BaH5O3Cl (P4/nmm, tetragonal), lutetium on the barium site, 1 in 4 by r2SCAN+D3(BJ) => substitution energy 3.62 eV
lanthanum copper sulfide (LaCu3S3) (R-3, rhombohedral), bismuth on the sulfur site, 1 in 12 by DFT (r2SCAN) => substitution energy 3.25 eV
Ba2SrCl6 (P-62m), I substituting for Cl (12-fold site), 1 in 36 by DFT (r2SCAN) => substitution energy 1.77 eV
Sc4AsSe3 (I4/mmm, tetragonal), silicon on the arsenic site, 1 in 4 by DFT (r2SCAN) => substitution energy 1.27 eV